## reaction W(C6H6)2* + O* → W(C6H6)* + cyclo[CH(O)CHCHCHCHCH]* on W(110)
rev-vdW-DF2 results
remark: this method puts whole depositions too far uphill; an adsorbate's ring lies on the surface, and has nearly left its metal
reaction energy with each species adsorbed separately: -2.50 eV

## surface reaction Al(C₂H₅)Cl₂_ads → Al(C₂H₅)Cl_ads + Cl_ads on RuAl(110), Al/Ru termination
rev-vdW-DF2 results
remark: this method puts whole depositions too far uphill
reaction energy with each species adsorbed separately: 0.10 eV

## amorphous Y₂Si₂O₇ network, reaction Si-O + HF → Si-F + H-O of one molecule with one Si-O bond, for one 1.58 Å Si–O bond chosen for a low-energy transition state, attacked Si bonded to 4 O, leaving O bonded to 1 Si and 2 Y at 99° and 158° to that bond
r²SCAN on r²SCAN+rVV10 geometries results
remark: the same calculation in r2SCAN+rVV10 missed its lab check on reaction energies; a learned potential made the glass; other bonds change too; the search is unsure in glasses with a metal; the molecule splits at another bond first; the attacked bond doesn't fully break
overall reaction energy from the free gas molecule and guest-free glass to the product (negative if downhill): -0.33 eV

## elementary step PtO(acac)* → PtO* + acac* over the Pt(111) slab, acac: acetylacetonate
optB88-vdW//rev-vdW-DF2 results
remark: this method puts whole depositions too far uphill
reaction energy with each species adsorbed separately: 0.57 eV